Computed values

| Compound | Space group | Case | Theory | Remark | Substitution energy [eV] |
|---|---|---|---|---|---|
| BaMgF₄ | Cmc2₁, orthorhombic | Cu_Mg, 1 of 4 replaced | vdW-DF-C09 | doubtful: it includes the strain energy of another functional's geometry | 6.5 |